DFT results

With r2SCAN+rVV10, we obtain for a Cs2NaPt3RhTe6(0001) slab in R-3m a surface energy of 0.33 J/m².